{"compound": "a-SiO2 with a surface OH coverage of 4.1 per nm²", "system": "reaction OH* + tBuCOOH → O2CtBu* + H2O (tBuCOOH = pivalic acid), simulation cell cross-section 1.45 nm²", "method": "r²SCAN+rVV10", "remark": "one patch of a glass that a learned potential made; the saddle covers only part of the step; the slab has a lower form", "Bader net atomic charge of the reacting Si at the saddle point [e]": 3.35, "Bader net atomic charge of the reacting H at the saddle point [e]": 0.66}